1. bond cleavage in SiHN(CH3)2* to yield N(CH3)2* and SiH* on the Si-terminated TiSi(210) slab (bulk cell with b < c < a): rev-vdW-DF2 d(N–Si) at the transition state for the bond being cleaved 2.92 Å, ν_imag of the transition state (magnitude, slab frozen) 102 1/cm, total net Bader charge of the adsorbed species in the TS geometry -0.70 e, ZPE correction to E_a,fwd -0.07 eV
2. *SiCl3N(C(CH3)(NCH3))(CH3) dissociation to *Me-amd + *SiCl3 on the Ni termination of δ-Ni2Si(100) (unit cell with b < a < c), Me-amd: N,N'-dimethylacetamidinate: rev-vdW-DF2 (remark: DFT didn't follow the whole path; further bonds break past the saddle) d(N–Si) at the transition state for the bond being cleaved 2.81 Å, ν_imag of the transition state (magnitude, slab frozen) 28 1/cm, total net Bader charge of the adsorbed species in the TS geometry -0.56 e, ZPE correction to E_a,fwd -0.06 eV